First-principles data

We ran PBE on MgCdZn2O4 [I4/mmm, no. 139] (remark: doubtful: the cell and its end members may not have kept one structure) and found that its mixing energy relative to MgZnO2 and CdZnO2 in the P4/mmm structure is 16.41 meV per atom.